Calculated properties

crystal  functional  Hf-H bond length of the adsorbed species [angstrom]  Hf-N bond length of the adsorbed species [angstrom]  N-H bond length of the adsorbed species [angstrom]
HfH(NH2)Cl adsorbed on the Hf/N-terminated HfN(100) surface  rev-vdW-DF2  1.99  2.16  1.03